Simulation summary

Crystal  Space group  System  Theory  Remark  Result
amorphous In-Zn oxide (In:Zn = 5:1)  -  O atom (bonded to 1 In and 3 Zn; 2.91 Å from the defect) at two interstitial H from a split H2 (charge 0; as one H on metal and a hydroxyl; the metals nearest to either H are In at 1.8 Å, Zn at 2.3 Å, In at 2.6 Å, In at 2.8 Å and In at 3.2 Å)  HSE06 on r2SCAN geometries  such values missed their lab check; a learned potential made the glass; the sign means little, as η is near 1  ¹⁷O quadrupole coupling C_Q (eQV_zz/h) -1.69 MHz
amorphous In-Ga-O with In:Ga = 2:1  -  O atom (bonded to 3 In and 1 Ga; 3.30 Å from the defect) at an O vacancy (charge 0; the missing O was bonded to 2 In and 2 Ga; nearest metals Ga at 1.6 Å, In at 2.1 Å, Ga at 2.2 Å, In at 2.4 Å and Ga at 3.4 Å)  DFT (r2SCAN)  not checked against measurements; a learned potential made the glass; the structure isn't a minimum in HSE06; with the core hole its sign may differ  initial-state O 1s core-level binding energy shift relative to the O average in the defect-free film 0.09 eV; initial-state contribution to the O 1s binding energy shift, referenced to the same atom with no defect present 0.01 eV
amorphous InGaZnO_x (In/Ga/Zn molar ratio 1/4/1)  -  O atom (bonded to 3 Ga and 1 Zn at 1.84 to 2.23 Å), defect-free, quenched sample 8  r2SCAN with semicore states  such values missed their lab check; a learned potential made the glass  ¹⁷O quadrupole coupling C_Q (eQV_zz/h) 3.34 MHz
the reaction SiCl3N(C(CH3)(NCH3))(CH3)* → SiCl2N(C(CH3)(NCH3))(CH3)* + Cl* on Co/Si-terminated CoSi2(110)  -  -  r2SCAN+rVV10//rev-vdW-DF2  the same calculation in rev-vdW-DF2 missed its lab check; a lower, chelated state may have been missed; the saddle is mainly another motion than the bond's breaking  barrier height from the adsorbed reactant to the transition state 0.33 eV
Ta (tantalum)  P42/mnm  interstitial He (He_i) diffusion, in the slowest direction, nearly isotropic  r2SCAN+rVV10 + harmonic transition-state theory on rescaled r2SCAN geometries and vibrations  not checked against measurements  log10 of the diffusion coefficient in m²/s at 100 °C -13.0; log10 of the diffusion coefficient in m²/s at 400 °C -10.0; log10 of the diffusion coefficient in m²/s at 800 °C -8.7; activation energy for diffusion from the Arrhenius slope at 400 °C 0.46 eV; log10 of the diffusion pre-exponential factor D0 (m²/s) at 400 °C -6.5
acid dissociation [Ru(C2O4)(H2O)4] ⇌ [Ru(C2O4)(OH)(H2O)3]⁻ + H⁺ in water  -  ligand, in any protonation state: oxalate  ωB97M-V/C-PCM//B3LYP-D4 with no outer waters and a literature proton hydration energy  the same calculation in ωB97M-V/SMD missed its lab check  pKa (25 °C) 12.7
ring fragment cyclo[CH2CH2CH2CH2CH2CH2] on Si-terminated C49 TiSi2(021), axes a < c < b  -  -  detailed balance with unit sticking on rev-vdW-DF2  this method missed its lab check on binding energies  log₁₀ of the desorption rate coefficient in s⁻¹ at 200 °C 11.4; log₁₀ of the desorption rate coefficient in s⁻¹ at 300 °C 12.0; log₁₀ of the desorption rate coefficient in s⁻¹ at 400 °C 12.3
SiHCl2 adsorbed at Ni/Si-terminated NiSi(111) with 1.3 nm⁻² of pre-adsorbed iPr-amd  -  1.54 nm² cell, iPr-amd: N,N'-diisopropylacetamidinate  rev-vdW-DF2  -  Bader charge on the adsorbate (net) -0.35 e; change in surface work function after adsorption 0.25 eV; largest harmonic frequency of the adsorbed species 2125 cm-1
H_i near the HfO2/GaAs(001) interface with Ga termination  -  0.7 Å into the amorphous HfO2 from interface 2, the lower cation-terminated (001) face of GaAs against HfO2, bonded to 1 O at charge +1, bonded to 1 O at charge -1  DFT (r2SCAN)  one site in one model; shallow levels aren't counted  charge state stable throughout the band gap of GaAs 1 e
monoclinic HfO2  P21/c  Al on Hf's site next to Nb on Hf's site, charge +1, spin 1/2, about C1 symmetry, nucleus: O with 3 Hf at 2.03 to 2.16 Å, 2.94 Å from the atom with the most spin  hybrid DFT (HSE06)  a lower, rearranged state exists  ¹⁷O principal hyperfine coupling constant (smallest in magnitude) 0.36 MHz; ¹⁷O principal hyperfine coupling constant (middle by magnitude) 0.60 MHz; largest-magnitude principal value of the ¹⁷O hyperfine tensor -11.2 MHz; A_iso^core(¹⁷O) 3.11 MHz
amorphous In-Ga-Zn oxide (In:Ga:Zn = 2:1:3)  -  O atom (bonded to 2 In and 2 Zn; 3.70 Å from the defect) at an O vacancy (charge +2; the missing O was bonded to 3 In and 1 Zn; nearest metals Zn at 2.1 Å, In at 2.2 Å, In at 2.4 Å, In at 2.6 Å and In at 3.5 Å)  LAK on r2SCAN geometries  such values missed their lab check; a learned potential made the glass; includes a lasting rearrangement of the glass  ¹⁷O quadrupole coupling C_Q (eQV_zz/h) -2.55 MHz
the reaction SiHCl3* → SiHCl2* + Cl* on Si-terminated tetragonal MoSi2(112) precovered with 12.1 O per nm²  -  1.24 nm² cell  RPBE//rev-vdW-DF2  the surface itself rearranges; the layer has a lower arrangement that the search missed; may include a further rebuilding of the surface; the barrier may be too low, as DFT didn't follow the whole path; the reactant is unbound in this method, so this means little  barrier height from the adsorbed reactant to the transition state 1.51 eV
diamond (carbon)  -  Mg–H complex (Mg_C–H_i), charge 0, spin 1/2, about Cs symmetry, nucleus: C with 4 C at 1.50 to 1.60 Å and 1 Mg at 2.01 Å, 1.53 Å from the atom with the most spin, mean of 2 alike  DD-PBE0 on HSE06 geometries  -  A_iso(¹³C) -9.30 MHz; b(¹³C) (where A∥ = a + 2b) 1.47 MHz; spin density integrated over the atom's Voronoi cell 0.003 electrons
SiO2(101) (α-cristobalite, 4.9 single silanols/nm²)  -  band of the O-C stretch of CH bonded to two C and O (mixed with the rock of CH3 bonded to C; the higher in wavenumber of 2 such; one mode per cell) at the reacting site after the step O-SiMe3* + [AlMe2(OiPr)]2 → O-Al2Me3(OiPr)2* + SiMe4 (earlier: SiMe3(NMe2) binds at O-H and loses NMe2 as HNMe2), 1.6 nm² cell  r2SCAN+rVV10  not checked against measurements; the product may have lower forms  absolute IR intensity A per cell (E-field perpendicular to the surface) 8.9 km/mol
rutile-TiO2(110), adsorbate-free  -  reaction NH3 → NH2* + H* (dissociative adsorption), 1.15 nm² cell  rev-vdW-DF2//r2SCAN+rVV10  not checked against measurements; sensitive to the slab's thickness  E_ads before reaction (negative = bound) -1.28 eV; E_rxn (product vs. separated reactants) -0.54 eV
cluster of 2 Nb atoms on the bare MgO(100) surface  -  lowest form found, unreacted with the surface  HSE06+D3(BJ)//r2SCAN+rVV10  the same calculation in r2SCAN+rVV10 missed its lab check  per-atom dissociation energy of the supported cluster into isolated adatoms 1.51 eV; binding energy of one atom to the rest of the adsorbed cluster, relative to an isolated adatom (positive if bound) 3.02 eV; Eb/n relative to isolated gas-phase atoms (positive = bound) 3.33 eV